| compound | symmetry | system | theory | remark | result | experiment |
|---|---|---|---|---|---|---|
| mercury selenide | P3221 | uniaxial strain ∥ [1-100]: -1.5% | SCAN0 | - | theoretical minimum vertical band gap 2.905 eV | unstrained HgSe (F-43m): band gap 0.0 eV (zero-gap material) |
| Au2HgGeS2Se2 | C2 | - | r²SCAN0 | - | theoretical band gap Eg 3.31 eV | - |
| K3TeH | Pm-3m | - | WC | - | theoretical minimum vertical band gap 3.034 eV | - |
| Sc3Al3PNO6 | Cm | - | WC | doubtful: it includes the strain energy of another functional's geometry | formation energy from the elements -2.55 eV atom⁻¹ | - |
| yttrium hafnate | C2/m | - | DD-r²SCANH | - | theoretical band gap Eg 7.26 eV | - |
| ScInN2 | R-3m | at 5 GPa | PET-OMAD-S (machine-learned potential) | - | Tr(κL)/3 at 300 K 14.28 W m-1 K-1; lattice contribution to the thermal conductivity normal to the c axis at 300 K 15.71 W m-1 K-1; c-axis κ_lat at 300 K 11.41 W m-1 K-1; directionally averaged lattice thermal conductivity at 300 K without isotope scattering 14.29 W m-1 K-1 | - |
| ordered PbS0.25Se0.75 | Pmmm | - | optB88-vdW | - | theoretical band gap Eg 0.35 eV | - |
| Co2SbAsS2 | P21 | uniaxial strain ∥ [001]: +1% | r²SCAN | without LO-TO splitting | top zone-centre optical mode 390 cm-1 | - |
| ordered Mg0.5Cd0.25Zn0.25O | I-42m | - | GGA-PBEsol | - | lowest optical-branch frequency at the BZ center (negative for an imaginary mode) 123.9 cm-1; average electronic part of the relative permittivity 4.196; orientationally averaged refractive index in the long-wavelength limit 2.049 | - |
| RhIn2 | I4/mcm | - | M06-SX | - | theoretical band gap Eg 0.00 eV | - |
| ordered RuRh2In2.5Ga0.5 | I4mm | +3% axial strain along [110] at fixed cross-section | r²SCAN | - | mean density of states in a window of roughly ±0.4 eV centred on EF 0.400 states/eV per atom; elastic strain energy 10.72 meV/atom; uniaxial stress σ (positive in tension) 6.922 GPa | - |
| Au2AgSn | I-4m2 | - | MACE-MPA-0 (machine-learned potential) | - | volume per atom 19.6 A^3/atom | - |
| Ta4AlW5 | P4/mmm | +1% biaxial strain in the (001) plane | GGA-PBEsol | - | mean density of states in a window of roughly ±0.2 eV centred on EF 0.692 states/eV per atom; elastic strain energy 3.642 meV/atom; half-trace of the in-plane stress tensor (compression negative) 4.040 GPa | - |
| ordered CsNa0.5Li0.5ZnO2 | Cm | - | r²SCAN | - | volume per atom 16.3 A^3/atom | - |
| BaAg4As2 | R-3m | - | LDA | - | formation energy from the elements -0.34 eV atom⁻¹ | - |
| Sc4ZnCd3Sn4 | Imm2 | - | rev-vdW-DF2 | doubtful: it includes the strain energy of another functional's geometry | mixing energy relative to ScZnSn and ScCdSn in the P63/mmc structure 6.357 meV/atom | - |